With DFT (LDA), we obtain for ZrS2 (P42/nmc) a calculated direct band gap of 0.723 eV.
Calculations on cubic perovskite SrTiO$_{3}$ with vdW-DF yield a calculated direct band gap of 2.187 eV. When it is measured, the smallest direct gap is 3.75 eV (cubic perovskite).